DFT results

Task: estimate the HSE result for SnGeTeS in No. 160.
Answer: theoretical direct gap Eg^dir 0.66 eV and theoretical SOC-corrected band gap 0.48 eV

Task: estimate the r²SCAN result for the (210) face of KInO₂ in No. 33 (remark: perhaps lowered by a distortion).
Answer: γ_surf 0.82 J/m²

Task: estimate the r²SCAN result for Ru₂Al₂Si in No. 139.
Answer: modulus of elasticity in shear 93 GPa and Young modulus 244 GPa

Q: What does r2SCAN+rVV10 give for Li2Co2Ga3 in I4/mmm?
A: The formation enthalpy is -0.20 eV per atom.